First-principles data

| Crystal | Space group | Case | Method | Remark | Result |
|---|---|---|---|---|---|
| arsenic dangling bond with two Ga neighbours and one Al neighbour plus an added F atom, near an Al2O3/GaAs(001) (As-terminated) interface | - | 1.0 Å into the GaAs from interface 2, the lower As-terminated (001) face of GaAs against Al2O3 | HSE | one site in one model; the passivant doesn't stay bonded at the defect; the defect moves or rebonds away from this site | total spin magnetisation in charge state -1 1 Bohr magnetons; d_min of the F atom (bond to Al, q = -1) 1.734 Å; IAO atomic charge of F for the defect in charge state -1 -0.60 e; max. Hirshfeld spin per atom (As, q = -1) 0.69 Bohr magnetons |
| substitutional Sn on an Ga site with added F near the amorphous Al2O3/amorphous InGaZnO4 interface | - | 2.5 Å into the amorphous InGaZnO4 from interface 1 | r²SCAN | one site in one model; includes a wider rearrangement of the stack; not checked against measurements | binding energy of F relative to interstitial F at 6.3 Å into the amorphous InGaZnO4, positive for bound, E_F at the a-InGaZnO4 VBM 0.40 eV |
| Au | Fm-3m, cubic | Sc_Au at the 60° 1/2⟨110⟩ dislocation, Burgers vector 1/2⟨110⟩, line along ⟨110⟩, glide plane (111), one defect per 8.7 Å of line | RPBE on PBEsol geometries | the same calculation in r2SCAN missed its lab check in other metals | E_b to the dislocation, positive if attractive -0.01 eV |
| aqueous conversion of [TeO(C2H5NO2)(OH)2] (seesaw, singlet, ligand bound by 1 carboxyl O, protonated at amine N) to [Te(C2H5NO2)(OH)4] (square pyramidal, singlet, ligand bound by 1 carboxyl O, protonated at amine N) | - | balanced by liquid water; ligand, in any protonation state: glycinate | ωB97M-V/SMD//B3LYP-D4 with no outer waters | not checked against measurements | ΔG°(25 °C) 27.2 kJ/mol |